Computed values

trigonal Ti$_3$HfC$_2$Se$_2$ in P3m1, nitrogen atom occupying a carbon lattice site (N$_{\mathrm{C}}$) (next to 3 Hf and 3 Ti), 1 of 8 replaced by DFT (PBEsol) → calculated gap between filled and empty levels 0.000 eV
trigonal AlIn$_2$PSb$_2$ in P3m1, neutral antisite aluminum on the indium sublattice (Al$_{\mathrm{In}}$) (site 4 of 4), 48-site supercell by DFT-LDA → calculated gap between filled and empty levels 0.000 eV
hexagonal MoW$_2$SnS$_8$ in P-6m2, rhenium atom occupying a molybdenum lattice site (Re$_{\mathrm{Mo}}$), 1 of 4 replaced by BEEF-vdW → calculated gap between filled and empty levels 0.000 eV
rhombohedral AlGa$_4$In$_3$N$_8$ in R3m, neutral gallium vacancy (V$_{\mathrm{Ga}}$) (site 2 of 4), 48-site supercell by r2SCAN+D4 → calculated gap between filled and empty levels 0.094 eV
orthorhombic AlYO$_3$ in Pnma, palladium atom occupying an aluminum lattice site (Pd$_{\mathrm{Al}}$), 1 of 8 replaced by HISS → calculated gap between filled and empty levels 3.324 eV, net spin moment of the cell 1 μB, largest spin moment on one atom 0.645 μB
In2Ga2AsSb3 in P3m1 by HSEsol → calculated gap between filled and empty levels 0.000 eV
rhombohedral Sn$_3$Pb$_4$S$_7$ in R3m, bismuth atom occupying a lead lattice site (Bi$_{\mathrm{Pb}}$) (site 2 of 4), 25% Bi-doped by AM05 → calculated gap between filled and empty levels 0.000 eV
Cd2Hg3Se3Te2 in Cm by HSE06 hybrid DFT → calculated gap between filled and empty levels 0.157 eV
Sc3Cu in Pnma by HSE06 hybrid DFT → calculated gap between filled and empty levels 0.000 eV
alpha-quartz GeO$_2$, vanadium atom occupying a germanium lattice site, 1 of 9 replaced by mBEEF → calculated gap between filled and empty levels 0.723 eV
rhombohedral SnZn$_3$CdO$_6$ in R3m, neutral antisite cadmium on the zinc sublattice (Cd$_{\mathrm{Zn}}$) (site 3 of 3), 33-site supercell by r2SCAN+D3(BJ) → calculated gap between filled and empty levels 0.000 eV
orthorhombic MgHN in Ama2, carbon atom occupying a nitrogen lattice site (C$_{\mathrm{N}}$), 1 of 16 replaced by GW (G0W0 from r2SCAN) → calculated gap between filled and empty levels 2.427 eV
hexagonal CuMg$_2$Ca$_2$P$_3$ in P6$_3$/mmc, neutral antisite magnesium on the copper sublattice (Mg$_{\mathrm{Cu}}$), 48-site supercell by HSE06 hybrid DFT → calculated gap between filled and empty levels 0.000 eV
hexagonal SiO$_2$ in P6$_3$22, hydrogen atom occupying an oxygen lattice site (H$_{\mathrm{O}}$) (site 1 of 2), 1 of 24 replaced by evGW0@r2SCAN → calculated gap between filled and empty levels 4.692 eV
α-TeO2 in P41212, Pd substituting for Te, 1 in 8 by RS-DDH → calculated gap between filled and empty levels 2.070 eV
rhombohedral Sb$_4$Se$_3$ in R-3m, neutral antimony vacancy (V$_{\mathrm{Sb}}$) (3-fold site), 28-site supercell by OFR2 → calculated gap between filled and empty levels 0.000 eV
monoclinic CdAg$_2$SiS$_3$Se in Cm, antimony atom occupying a selenium lattice site (Sb$_{\mathrm{Se}}$), 1 of 4 replaced by DFT-LDA → calculated gap between filled and empty levels 0.000 eV
tetragonal Li$_2$O in P4$_2$/mnm, nitrogen atom occupying an oxygen lattice site (N$_{\mathrm{O}}$), 1 of 8 replaced by WC → calculated gap between filled and empty levels 0.084 eV
monoclinic Hg$_8$Cd$_2$S$_5$Se$_5$ in Cm, indium atom occupying a mercury lattice site (In$_{\mathrm{Hg}}$) (site 8 of 8), 1 of 16 replaced by DFT (PBEsol) → calculated gap between filled and empty levels 0.000 eV
FeSi-type RuGe, chlorine atom occupying a germanium lattice site (Cl$_{\mathrm{Ge}}$), 25% Cl-doped by HSE06 hybrid DFT → calculated gap between filled and empty levels 0.000 eV, net spin moment of the cell 0.999 μB, largest spin moment on one atom 0.322 μB
HoBi2O4Cl in P4/mmm, Ca substituting for Ho, 1 in 4 by HSE06 hybrid DFT → calculated gap between filled and empty levels 0.000 eV
cubic Zn$_4$RhSc in F-43m, titanium atom occupying a scandium lattice site (Ti$_{\mathrm{Sc}}$), 1 of 4 replaced by r2SCAN+D3(BJ)-ATM → calculated gap between filled and empty levels 0.000 eV
orthorhombic Tl$_3$NaBr$_4$ in Cmmm, tellurium atom occupying a bromine lattice site (Te$_{\mathrm{Br}}$) (next to 2 Na and 4 Tl), 12.5% Te-doped by DSH → calculated gap between filled and empty levels 0.000 eV
rhombohedral Al$_6$Ge$_5$ in R-3c, chromium atom occupying an aluminum lattice site (Cr$_{\mathrm{Al}}$), 1 of 24 replaced by r2SCAN meta-GGA (remark: doubtful: the moment doesn't fit the electron count, so bands are partly filled on this k-mesh) → calculated gap between filled and empty levels 0.000 eV